Formula, Symmetry, Case, Functional, Remark, Result
c-silicon, -, "O interstitial paired with a substitutional C impurity, charge 0, Cs symmetry, local vibrational mode: the 3rd highest of 5", RPBE at r2SCAN's lattice, -, "harmonic wavenumber (64-site cell, one k-point) 607 cm-1"
beta-silicon nitride, P63/m, "substitutional vanadium impurity at the Si site, charge -1, 2 unpaired electrons, no free-carrier scattering, 1e20 defects/cm³, averaged over directions", HSE06 (partly with r2SCAN force constants) + T-matrix and Boltzmann transport, the same calculation in r2SCAN missed its lab check on dopants that give free carriers; the defect's scattering is probably a little low; leaves out scattering by the defect's spin or reorientation; this method makes the pure crystal's conductivity far too high, lattice thermal conductivity at 300 K (with only the defect's force-constant change) 100 W/(m K)
hafnon (hafnium silicate), -, "H interstitial paired with a substitutional N impurity at the O site, charge -1, spin 1/2, about C1 symmetry, nucleus: Hf with 8 O at 2.18 to 2.31 Å, with the most spin", HSE06, "hardly checked against measurements for such a metal; this charge is never the stable one; the orbital term is left out, and may be large; the isotropic part lacks core polarization", isotropic ¹⁷⁷Hf hyperfine coupling a -132 MHz; axial ¹⁷⁷Hf hyperfine coupling b (A∥ = a + 2b) -19.1 MHz
gas-phase dissociative ionization e⁻ + AlMe2(nBu) → AlMe2 + nBu⁺ (rearranged) + 2 e⁻, -, -, B2GP-PLYP-D3(BJ)//ωB97X-D3(BJ), not checked against measurements, thermochemical threshold energy at 0 K 10.32 eV